Computed values

[r2SCAN meta-GGA] orthorhombic ScMoSi(101) slab [Pnma], slab: large: DFT-r2SCAN adsorption energy of atomic oxygen = -3.22 eV
[r2SCAN meta-GGA] tetragonal V2Mn4Al3(110) slab [I4/mmm], slab: large: DFT-r2SCAN adsorption energy of atomic oxygen = -2.554 eV